Simulation summary

Within DFT-r2SCAN, Pt incorporated on the Cu sublattice in Ti₃Cu₂Al (P4/mmm) (1 out of 8) is found to have an electronic density of states near the Fermi level (within about 0.4 eV) of 1.002 states/eV per atom.

The (11-20) surface of CsPbBiCl6 (P312) (7.3 Å film) was studied in DFT-HSE06, where its surface energy per unit area equals 0.11 J/m².